First-principles data

Task: estimate the LDA result for a (110)-oriented Co2 Hf1 Sc1 surface (space group P4/mmm) (thickness t = 8.8 Å) (remark: doubtful: it includes the strain energy of another functional's geometry).
Answer: surface energy γ 2.17 J/m^2

Q: What does PBEsol give for a (11-20)-oriented Co1 Fe5 Mn2 surface (space group P-6m2) (thickness t = 3.7 Å) (remark: doubtful: the cells may differ in a second way, such as a distortion that only some of them made, so their differences needn't come from the stated change)?
A: The electron work function is 4.02 eV.

Q: What does PBEsol give for the (110) surface of Cs5HBr4 (space group I4/mmm) (10.7 Å film)?
A: The surface energy γ is 0.08 J/m^2.

Task: estimate the B1WC result for MnGaAlO4 (space group Cmcm) (remark: not the ground state).
Answer: calculated widest gap in the density of states around EF 2.113 eV, calculated highest occupied to lowest unoccupied eigenvalue gap 2.113 eV and largest local magnetic moment (spin contribution) 4.569 μ_B